First-principles data

We ran PBEsol ΔSCF on r2SCAN+rVV10 geometries on a surface O atom (bonded to 2 Hf, and to C of the adsorbate; 0.7 Å below the adsorbate-free surface's top heavy atom) beside intact adsorbed Co(CO)3(NO) on HfO2(-111) (monoclinic, hydroxylated, 2.3 terminal OH nm⁻² + 2.3 bridging OH nm⁻²) (coverage 0.76 × 10¹⁴ cm⁻²) (remark: its lab check passed, but had no case like this; a bond of the surface opens) and found that its EB(O 1s) (adsorbate-free surface E_vac = 0, calibrated to one experimental line) is 536.84 eV and its O 1s CLS relative to the substrate component is 1.49 eV.